First-principles data

| crystal | space group | case | functional | remark | result |
|---|---|---|---|---|---|
| In-Zn-O in the amorphous phase (In:Zn at. ratio 2:1) | - | O atom (bonded to 2 In and 1 Zn; 3.34 Å from the defect) at an O vacancy holding one H (charge +1; as H on metal; the missing O was bonded to 3 In and 1 Zn; nearest metals In at 2.1 Å, In at 2.2 Å, In at 2.5 Å, Zn at 2.7 Å and In at 3.6 Å) | LAK on r2SCAN geometries | such values missed their lab check; a learned potential made the glass; includes a lasting rearrangement of the glass | oxygen-17 quadrupolar coupling C_Q 4.49 MHz |
| aqueous conversion of [Zr(C6H4NO2)(OH)3(H2O)] (distorted octahedral, singlet, ligand bound by 1 carboxyl O and 1 ring N) to [Zr(C6H4NO2)(OH)3(H2O)2] (octahedral, singlet, ligand bound by 1 carboxyl O) | - | balanced by liquid water; ligand, in any protonation state: picolinate | ωB97M-V/SMD//B3LYP-D4 with no outer waters | not checked against measurements | standard Gibbs free energy change at 25 °C 31.0 kJ/mol |
| Cu_3/Ge(100)-p(2×2), clean, asymmetric dimers | - | lowest form found, unreacted with the surface | rev-vdW-DF2 | the same calculation in r2SCAN+rVV10 missed its lab check; an atom lies within the surface; may include a change of the surface itself; includes the cost of raising sunken adatoms to the surface | −E_form per atom of the adsorbed cluster, relative to isolated adatoms (positive = stable) -0.08 eV; E_detach (one atom to an isolated adatom) -0.05 eV |
| GaAlAs2 (P-4m2) doped with magnesium to 6.8×10²⁰ cm⁻³ (6.25% of the gallium sites) | - | ordered alloy, periodic array of neutral dopants, at the undoped r2SCAN lattice, no spin-orbit coupling | HSE06 on r2SCAN geometries | not checked against measurements | Fermi velocity relative to that of the undoped band, corrected for supercell zone folding 0.96; unfolded spectral weight at the Fermi wave vector kF 95 %; Mg-projected weight of the band at EF 0.6 %; site-projected band weight at the Fermi surface (replaced atom, before doping) 0.9 % |
| Mo(111) with adsorbed Al(CH3)2 | - | - | rev-vdW-DF2 | - | maximum Al-C bond length within the adsorbate 2.18 Å |
| wurtzite aluminum nitride | P6_3mc, hexagonal | complex formed by lithium substituting for aluminum and gallium substituting for aluminum, charge -1, spin 1/2, about Cs symmetry | r2SCAN on HSE06 geometries | - | total spin population on the Al atoms 0.00 electrons; total spin population on the Ga atoms -0.01 electrons; total spin population on the Li atoms 0.02 electrons; total spin population on the N atoms 0.99 electrons |
| low-density a-InGaZnO4 model with ρ = 5.24 g·cm⁻³ | - | nearest metal to an H on metal at an O vacancy holding one H (charge -1; with two electrons trapped on metals) | LAK ΔSCF on r2SCAN geometries | not checked against measurements; a learned potential made the glass; without the cell's charged background, about 0.2 eV higher per unit of positive charge; some sites may ionize in a larger cell; some sites include a lasting rearrangement of the glass; most sites are probably less stable than at charge +1 | Ga 2p core-level shift (CLS) averaged over 16 Ga sites and referenced to the mean Ga binding energy in the defect-free film -0.04 eV; lower end of the range of Ga 2p binding-energy shifts ΔEb at 16 Ga sites (zero at the Ga mean of the film without defects) -0.51 eV; highest Ga 2p core-level shift among 16 Ga sites, relative to the mean Ga 2p binding energy of the defect-free film 0.52 eV; Ga 2p XPS binding energy shift from the gallium average of the defect-free film, mean of the 13 sites coordinated to 3 O and 1 H 0.00 eV |
| third transition state in the aqueous oxidation of the Ge-Ge bond of Ge(OH)2-Ge on an edge of a ten-atom cage cut from germanium and capped with H, as on a (100) face (a cluster model of germanium) by peracetic acid | - | 3 further explicit waters, etchant at 1 mol/L, multistep oxidation; at this point: 2 Ge-O bonds form, Ge-Ge breaks and O-O breaks | B3LYP-D4/C-PCM | - | r(Ge–Ge_leaving) 2.562 Å; magnitude of the imaginary frequency ν‡ 460 cm^-1; forming Ge–O bond distance 3.246 Å; angle of the bond being formed to the leaving-group bond 93 degrees |